Computed values

Q: What does DD-r2SCAN give for the Mo$_{\mathrm{Ge}}$ defect in Ge (germanium) (spin state with total moment 2 μB for defect charge 0 and 1 μB for defect charge -1) (remark: the spin is unsure; one charge would lose its carrier to a band)?
A: The (0/−1) level relative to the valence band maximum is 0.71 eV and the (0/−1) level's depth below the conduction band minimum is 0.00 eV.

Task: estimate the r²SCAN result for N$_{\mathrm{O}}$–N$_{\mathrm{O}}$ in anatase (titania) (most favourable atomic arrangement for each defect charge) (remark: the pair may not be bound; its two charges lie on unlike sites or axes; not checked against measurements).
Answer: (+2/−2) level relative to the valence band maximum 2.16 eV, pressure coefficient of the (+2/-2) charge transition level with respect to the valence band edge -14 meV/GPa and pressure coefficient of E$_C$ − ε(+2/-2) 11 meV/GPa

Q: What does HSE give for the Fe$_{\mathrm{Al}}$ defect in normal spinel magnesium aluminum oxide (remark: less sure for a partly filled d or f shell; the host's gap may be too narrow; this method missed its lab check)?
A: The (+2/+1) level relative to the valence band maximum is 0.46 eV, the (+2/+1) level's depth below the conduction band minimum is 6.73 eV, the (+1/0) level relative to the valence band maximum is 1.52 eV, the (+1/0) level's depth below the conduction band minimum is 5.66 eV, the (0/−1) level relative to the valence band maximum is 4.29 eV and the (0/−1) level's depth below the conduction band minimum is 2.90 eV.

Q: What does DD-r2SCAN give for the Cr$_{\mathrm{Si}}$ defect in low quartz (silicon dioxide) (spin state with total moment 2 μB for defect charge 0 and 3 μB for defect charge -1)?
A: The (0/−1) level relative to the valence band maximum is 5.68 eV and the (0/−1) level's depth below the conduction band minimum is 4.90 eV.

Q: What does rev-vdW-DF2 give for Cl on S's site beside Cl on S's site in the same plane in free-standing monolayer 2H-WS2 (remark: such values missed their lab check)?
A: The (0/−1) level relative to the valence band maximum is 1.90 eV, the (0/−1) level's depth below the conduction band minimum is -0.04 eV and the charge-state transition energy E(0/-1) on the absolute vacuum scale is -4.03 eV.

Q: What does r²SCAN give for the Rh$_{\mathrm{In}}$ defect in c-indium sesquioxide (most favourable atomic arrangement for each defect charge) (remark: not checked against measurements)?
A: The (+1/0) level relative to the valence band maximum is 0.96 eV, the pressure coefficient of the (+1/0) charge transition level with respect to the valence band edge is -1 meV/GPa and the pressure coefficient of E$_C$ − ε(+1/0) is 35 meV/GPa.

Task: estimate the DD-RSH-CAM result for a K substitutional on Zn in ZnInGaO4 (IGZO) [R3m] (remark: a lower state may be missing; the carriers may be the host's own; a charge may not be stable; the host's gap may be too wide; this method missed its lab check).
Answer: (+1/0) level relative to the valence band maximum 0.73 eV and (+1/0) level's depth below the conduction band minimum 3.74 eV

Task: estimate the r2SCAN+rVV10 result for a vacancy of Se in free-standing monolayer GaSe (remark: such values missed their lab check).
Answer: (0/−1) level relative to the valence band maximum 1.94 eV, (0/−1) level's depth below the conduction band minimum 0.65 eV, charge-state transition energy E(0/-1) on the absolute vacuum scale -4.14 eV, (−1/−2) level relative to the valence band maximum 2.67 eV, (−1/−2) level's depth below the conduction band minimum -0.08 eV and charge-state transition energy E(-1/-2) on the absolute vacuum scale -3.41 eV

Task: estimate the r2SCAN with HSE06 band edges + a polaron self-interaction correction result for the As$_{\mathrm{Zr}}$ defect in zircon (ZrSiO$_4$) (remark: may be too deep; a charge may not be stable; the host's gap may be too narrow; this method missed its lab check).
Answer: (0/−1) level relative to the valence band maximum 2.02 eV and (0/−1) level's depth below the conduction band minimum 4.43 eV

Task: estimate the HSE result for the Cu$_{\mathrm{Ga}}$ defect in GaN (gallium(III) nitride) (remark: less sure for a partly filled d or f shell; the host's gap may be too narrow; this method missed its lab check).
Answer: (+1/0) level relative to the valence band maximum 0.34 eV, (+1/0) level's depth below the conduction band minimum 2.88 eV, (0/−1) level relative to the valence band maximum 1.04 eV, (0/−1) level's depth below the conduction band minimum 2.18 eV, (−1/−2) level relative to the valence band maximum 2.84 eV and (−1/−2) level's depth below the conduction band minimum 0.37 eV

Task: estimate the rev-vdW-DF2 result for In on Se's site in free-standing monolayer 2H-WSe2 (remark: such values missed their lab check).
Answer: (+1/0) level relative to the valence band maximum 0.43 eV, (+1/0) level's depth below the conduction band minimum 1.16 eV, charge-state transition energy E(+1/0) on the absolute vacuum scale -4.88 eV, (0/−1) level relative to the valence band maximum 1.42 eV, (0/−1) level's depth below the conduction band minimum 0.18 eV and charge-state transition energy E(0/-1) on the absolute vacuum scale -3.89 eV

Q: What does r2SCAN+rVV10+SOC give for an adatom of Hf on free-standing monolayer 1T-PtSe2 (remark: depends on the cell's size; the same atoms are lower as another defect; such values missed their lab check)?
A: The (0/−1) level relative to the valence band maximum is 2.05 eV, the (0/−1) level's depth below the conduction band minimum is -0.66 eV and the charge-state transition energy E(0/-1) on the absolute vacuum scale is -3.70 eV.

Task: estimate the HSE result for Au on Si's site in β-Si3N4 [P63/m] (net spin 0 μB at charge -1 and 1 μB at charge -2, in a metastable form at charge -2) (remark: the spin is unsure).
Answer: (−1/−2) level relative to the valence band maximum 2.46 eV and (−1/−2) level's depth below the conduction band minimum 3.31 eV

Task: estimate the r²SCAN result for the Ag$_{\mathrm{Hf}}$ defect in m-hafnium dioxide (spin state with total moment 1 μB for defect charge -2 and 0 μB for defect charge -3) (remark: this method missed its lab check).
Answer: (−2/−3) level relative to the valence band maximum 2.37 eV and (−2/−3) level's depth below the conduction band minimum 2.21 eV

Q: What does r²SCAN give for N_O in amorphous In-Ga-Zn-O (In:Ga:Zn = 3:1:1) (O site, originally CN = 4 with r(O–In) = 2.12, 2.24, 2.34, 2.37 Å) (remark: a learned potential made the glass; not checked against measurements, and a related check on crystals missed; one site in one model; includes a lasting rearrangement of the glass)?
A: The (+1/−1) level relative to the valence band maximum is 0.87 eV.

Task: estimate the HISS result for Cu on C's site in C [Fd-3m] (net spin 3 μB at charge 0 and 2 μB at charge -1) (remark: this method missed its lab check).
Answer: (0/−1) level relative to the valence band maximum 3.05 eV and (0/−1) level's depth below the conduction band minimum 2.97 eV